Calculated properties

Task: estimate the ωB97M-V/SMD//B3LYP-D4 result for the aqueous cleavage of the Si-Si bond of SiH(OSiH3)(SiH3)-SiH3 (a cluster model of silicon's native oxide) by acid hydrolysis with H3O⁺ (3 extra explicit H2O, [etchant] = 1 M, direct route, no adduct) (remark: this method missed its lab check; probably too high, as the hydronium must stay beside the bond).
Answer: contribution of the gas-phase electronic energy to Δ‡G at T = 25 °C 150.8 kJ mol⁻¹, continuum solvation component of the Gibbs free energy barrier at 25 °C -52.7 kJ mol⁻¹, zero-point correction to the Gibbs free energy barrier at 25 °C 3.4 kJ mol⁻¹, thermal correction to ΔH‡ at 25 °C (ZPE not included) -6.0 kJ mol⁻¹ and entropic contribution (−TΔS‡) to the Gibbs free energy of activation at 25 °C 67.6 kJ mol⁻¹

Q: What does ωB97M-V/SMD//B3LYP-D4 give for the aqueous cleavage of the Si-O bond of Si(CH3)(OH)2-OSiH3 (a cluster model of a low-k organosilicate) by HF2⁻ (no further explicit waters, etchant at 1 mol/L, associative path) (remark: this method missed its lab check; with so few waters the barrier may be far off)?
A: The contribution of the gas-phase electronic energy to Δ‡G at T = 25 °C is 42.1 kJ mol⁻¹, the continuum solvation component of the Gibbs free energy barrier at 25 °C is -5.0 kJ mol⁻¹, the zero-point correction to the Gibbs free energy barrier at 25 °C is 3.0 kJ mol⁻¹, the thermal correction to ΔH‡ at 25 °C (ZPE not included) is -1.1 kJ mol⁻¹ and the entropic contribution (−TΔS‡) to the Gibbs free energy of activation at 25 °C is 3.8 kJ mol⁻¹.